DFT results

crystal & space group & method & reflectivity (450 nm) [%] & reflectivity (550 nm) [%] & reflectivity (633 nm) [%] & reflectivity (650 nm) [%] \\
\hline
BaTiSe3 & Cmc21 & r2SCAN+rVV10 & 30 & 32 & 36 & 36 \\